crystal  case  method  remark  result
amorphous InGaZnO4  O atom (bonded to 3 In and 1 Zn; 2.52 Å from the defect) at interstitial H (charge -1; as H on metal; nearest metals In at 1.8 Å, In at 2.0 Å, Ga at 2.7 Å, Zn at 2.7 Å and Zn at 3.0 Å)  HSE06 on r²SCAN geometries  such values missed their lab check; a learned potential made the glass; usually not the lowest form at this charge; includes a lasting rearrangement of the glass  C_Q(¹⁷O) -2.61 MHz
amorphous indium gallium zinc oxide with an atomic ratio of In:Ga:Zn = 4:2:3  O atom (bonded to 1 In and 2 Ga; 2.85 Å from the defect) at interstitial H (charge -1; as a hydroxyl; nearest metals Zn at 2.3 Å, Ga at 2.5 Å, Zn at 2.6 Å, In at 2.8 Å and Zn at 2.9 Å)  r2SCAN  such values missed their lab check; a learned potential made the glass; it may ionize in a larger cell; metals trap two of the electrons, and in HSE06 such forms are almost never as stable as charge +1; includes a lasting rearrangement of the glass  C_Q(¹⁷O) 6.03 MHz; electric field gradient asymmetry parameter 0.57
a-GaZnO (Ga:Zn = 1:1)  O atom (bonded to 2 Ga and 1 Zn; 3.45 Å from the defect) at an O vacancy holding two H (charge 0; as two H on metals; the missing O was bonded to 2 Ga and 1 Zn; nearest metals Ga at 1.8 Å, Zn at 1.9 Å, Ga at 2.2 Å, Zn at 3.2 Å and Ga at 3.2 Å)  r2SCAN  such values missed their lab check; a learned potential made the glass  C_Q(¹⁷O) 6.03 MHz; electric field gradient asymmetry parameter 0.37
amorphous indium gallium zinc oxide with an atomic ratio of In:Ga:Zn = 3:2:1  O atom (bonded to 1 In and 2 Ga; 2.52 Å from the defect) at interstitial H (charge -1; as a hydroxyl; nearest metals Ga at 2.4 Å, In at 2.8 Å, In at 2.9 Å, In at 3.1 Å and Ga at 3.1 Å)  HSE06 on r²SCAN geometries  such values missed their lab check; a learned potential made the glass; metals trap two of the electrons, and in HSE06 such forms are almost never as stable as charge +1; includes a lasting rearrangement of the glass  C_Q(¹⁷O) 5.07 MHz
amorphous indium gallium zinc oxide with an atomic ratio of In:Ga:Zn = 1:1:4  O atom (bonded to 2 Ga and 1 Zn; 2.73 Å from the defect) at an O vacancy holding two H (charge 0; as two H on metals; the missing O was bonded to 2 Ga and 1 Zn; nearest metals Zn at 1.9 Å, Ga at 1.9 Å, Ga at 2.1 Å, Ga at 3.0 Å and Ga at 3.1 Å)  HSE06 on r²SCAN geometries  such values missed their lab check; a learned potential made the glass; includes a lasting rearrangement of the glass  C_Q(¹⁷O) 5.69 MHz
amorphous indium gallium zinc oxide with an atomic ratio of In:Ga:Zn = 2:3:1  O atom (bonded to 3 Ga at 1.84 to 1.89 Å), quenched, defect-free, sample ID 1  r²SCAN with semicore states  such values missed their lab check; a learned potential made the glass  C_Q(¹⁷O) 5.44 MHz
amorphous Ga-Zn oxide (Ga:Zn = 1:2)  O atom (bonded to 1 Ga and 3 Zn; to 1 Ga and 2 Zn without the defect; 3.05 Å from the defect) at interstitial H (charge -1; as H on metal; nearest metals Zn at 1.6 Å, Zn at 1.7 Å, Zn at 2.9 Å, Ga at 3.0 Å and Zn at 3.2 Å)  HSE06 on r²SCAN geometries  such values missed their lab check; a learned potential made the glass; usually not the lowest form at this charge  C_Q(¹⁷O) 3.12 MHz
a-InZnO (In:Zn = 5:1)  O atom (bonded to 4 In; to 3 In without the defect; 2.53 Å from the defect) at an O vacancy holding one H (charge +1; as H on metal; the missing O was bonded to 4 In; nearest metals In at 2.2 Å, In at 2.3 Å, In at 2.5 Å, In at 2.7 Å and Zn at 2.9 Å)  HSE06 on r²SCAN geometries  such values missed their lab check; a learned potential made the glass  C_Q(¹⁷O) 3.23 MHz
amorphous indium gallium zinc oxide with an atomic ratio of In:Ga:Zn = 2:1:3  O atom (bonded to 1 In, 1 Ga and 1 Zn; 2.65 Å from the defect) at an O vacancy (charge +2; the missing O was bonded to 1 In, 1 Ga and 2 Zn; nearest metals Zn at 2.1 Å, Zn at 2.2 Å, In at 2.4 Å, Ga at 2.5 Å and In at 3.0 Å)  LAK on r²SCAN geometries  such values missed their lab check; a learned potential made the glass  C_Q(¹⁷O) 6.18 MHz
amorphous indium gallium zinc oxide with an atomic ratio of In:Ga:Zn = 2:2:1  O atom (bonded to 2 Ga and 1 Zn; to 1 In, 2 Ga and 1 Zn without the defect; 3.99 Å from the defect) at interstitial H (charge +1; as a hydroxyl; nearest metals Ga at 2.2 Å, Ga at 2.5 Å, Ga at 2.7 Å, In at 2.8 Å and Ga at 3.3 Å)  LAK on r²SCAN geometries  such values missed their lab check; a learned potential made the glass  C_Q(¹⁷O) -4.40 MHz
amorphous indium gallium zinc oxide with an atomic ratio of In:Ga:Zn = 3:1:2  O atom (bonded to 3 In and 1 Zn; 2.71 Å from the defect) at an O vacancy holding one H (charge +1; as H on metal; the missing O was bonded to 2 In and 2 Zn; nearest metals Zn at 1.8 Å, In at 2.1 Å, In at 2.5 Å, Zn at 2.6 Å and In at 3.1 Å)  r2SCAN  such values missed their lab check; a learned potential made the glass  C_Q(¹⁷O) -2.38 MHz; electric field gradient asymmetry parameter 0.71
a-InGaO (In:Ga = 1:1)  O atom (bonded to 1 In and 2 Ga; 2.64 Å from the defect) at an O vacancy holding one H (charge +1; as H on metal; the missing O was bonded to 3 In and 1 Ga; nearest metals Ga at 1.9 Å, In at 2.2 Å, In at 2.5 Å, In at 2.8 Å and In at 3.2 Å)  r2SCAN  such values missed their lab check; a learned potential made the glass  C_Q(¹⁷O) 4.05 MHz; electric field gradient asymmetry parameter 0.41
amorphous indium gallium zinc oxide with an atomic ratio of In:Ga:Zn = 1:2:1  O atom (bonded to 1 In and 2 Ga; 2.78 Å from the defect) at an O vacancy (charge 0; the missing O was bonded to 1 In, 2 Ga and 1 Zn; nearest metals Ga at 1.6 Å, In at 1.7 Å, Ga at 2.5 Å, Zn at 2.6 Å and In at 3.8 Å)  LAK on r²SCAN geometries  such values missed their lab check; a learned potential made the glass  C_Q(¹⁷O) 4.56 MHz
a-GaZnO (Ga:Zn = 5:1)  O atom (bonded to 2 Ga and 1 Zn at 1.83 to 2.07 Å), quenched, defect-free, sample ID 2  LAK on r²SCAN geometries  such values missed their lab check; a learned potential made the glass  C_Q(¹⁷O) 4.75 MHz
amorphous In-Zn oxide (In:Zn = 1:1)  O atom (bonded to 2 In and 2 Zn; 3.63 Å from the defect) at an O vacancy (charge 0; the missing O was bonded to 1 In and 3 Zn; nearest metals Zn at 1.4 Å, Zn at 1.8 Å, Zn at 1.9 Å, In at 2.3 Å and Zn at 3.0 Å)  HSE06 on r²SCAN geometries  such values missed their lab check; a learned potential made the glass  C_Q(¹⁷O) 2.46 MHz
amorphous In-Ga-Zn oxide (In:Ga:Zn = 1:3:2)  O atom (bonded to 1 In and 2 Ga; 3.98 Å from the defect) at an O vacancy (charge +2; the missing O was bonded to 2 In, 1 Ga and 1 Zn; nearest metals In at 2.1 Å, Ga at 2.2 Å, Zn at 2.5 Å, Zn at 3.6 Å and In at 3.6 Å)  HSE06 on r²SCAN geometries  such values missed their lab check; a learned potential made the glass  C_Q(¹⁷O) 4.36 MHz
amorphous In-Ga-Zn oxide (In:Ga:Zn = 10:1:1)  O atom (bonded to 3 In; to 4 In without the defect; 2.24 Å from the defect) at an O vacancy (charge +2; the missing O was bonded to 3 In; nearest metals In at 1.9 Å, In at 2.2 Å, In at 2.6 Å, In at 3.5 Å and In at 3.7 Å)  r2SCAN  such values missed their lab check; a learned potential made the glass; the structure isn't a minimum in HSE06; includes a lasting rearrangement of the glass; the sign means little, as η is near 1  C_Q(¹⁷O) -4.28 MHz; electric field gradient asymmetry parameter 0.92
amorphous indium gallium zinc oxide with an atomic ratio of In:Ga:Zn = 3:1:1  O atom (bonded to 4 In; 3.77 Å from the defect) at an O vacancy (charge 0; the missing O was bonded to 3 In; nearest metals In at 1.7 Å, In at 2.0 Å, In at 2.6 Å, Zn at 3.3 Å and In at 3.6 Å)  r2SCAN  such values missed their lab check; a learned potential made the glass  C_Q(¹⁷O) -3.16 MHz; electric field gradient asymmetry parameter 0.85
a-InZnO (In:Zn = 2:1)  O atom (bonded to 3 In; 3.85 Å from the defect) at interstitial H (charge -1; as H on metal; nearest metals Zn at 1.7 Å, In at 1.8 Å, Zn at 3.0 Å, In at 3.2 Å and In at 3.3 Å)  r2SCAN  such values missed their lab check; a learned potential made the glass; usually not the lowest form at this charge  C_Q(¹⁷O) 2.60 MHz; electric field gradient asymmetry parameter 0.66
amorphous indium gallium zinc oxide with an atomic ratio of In:Ga:Zn = 1:1:2  O atom (neighbours Ga at 1.86 Å (which has 4 O), Zn at 1.93 Å (4 O), In at 2.08 Å (4 O); 2.6 Å from the defect) at interstitial H (charge -1; as H on metal; nearest metals Zn at 1.7 Å, In at 1.9 Å, Ga at 2.9 Å, Zn at 3.4 Å and Zn at 3.5 Å)  r2SCAN  such values missed their lab check; a learned potential made the glass; usually not the lowest form at this charge  C_Q(¹⁷O) 3.80 MHz; electric field gradient asymmetry parameter 0.64
amorphous indium gallium zinc oxide with an atomic ratio of In:Ga:Zn = 2:1:1  O atom (bonded to 1 In, 1 Ga and 1 Zn; 3.01 Å from the defect) at an O vacancy holding one H (charge -1; as H on metal; the missing O was bonded to 1 Ga and 2 Zn; nearest metals Zn at 1.6 Å, Ga at 1.6 Å, Zn at 2.2 Å, Zn at 2.6 Å and In at 3.3 Å)  r2SCAN  such values missed their lab check; a learned potential made the glass; the structure isn't a minimum in HSE06; it may ionize in a larger cell; metals trap two of the electrons, and in HSE06 such forms are almost never as stable as charge +1  C_Q(¹⁷O) 4.12 MHz; electric field gradient asymmetry parameter 0.86
amorphous indium gallium zinc oxide with an atomic ratio of In:Ga:Zn = 5:1:3  O atom (of a hydroxyl; neighbours In at 2.14 Å (which has 5 O), In at 2.20 Å (6 O), In at 2.60 Å (5 O); H at 1.000 Å; 1.0 Å from the defect) at an O vacancy holding two H (charge +2; as one H on metal and a hydroxyl; the missing O was bonded to 3 In and 1 Zn; nearest metals In at 2.1 Å, In at 2.1 Å, In at 2.6 Å, Zn at 2.7 Å and In at 3.6 Å)  HSE06 on r²SCAN geometries  such values missed their lab check; a learned potential made the glass; includes a lasting rearrangement of the glass  C_Q(¹⁷O) -4.67 MHz; electric field gradient asymmetry parameter 0.54